Q: What does PET-OMAD-S (machine-learned potential) give for MgPb2S2Se [I4/mmm] (under 2 GPa pressure)?
A: The mean lattice thermal conductivity at 300 K is 2.359 W/(m K), the lattice thermal conductivity across the c axis at 300 K is 2.523 W/(m K), the lattice thermal conductivity along the c axis at 300 K is 2.029 W/(m K) and the mean lattice thermal conductivity at 300 K with a single isotope of each element is 2.364 W/(m K).

Task: estimate the DFT (PBEsol) result for NaMgSb [P4/nmm].
Answer: mean lattice thermal conductivity at 300 K 2.377 W/(m K), lattice thermal conductivity across the c axis at 300 K 2.777 W/(m K), lattice thermal conductivity along the c axis at 300 K 1.577 W/(m K) and mean lattice thermal conductivity at 300 K with a single isotope of each element 2.441 W/(m K)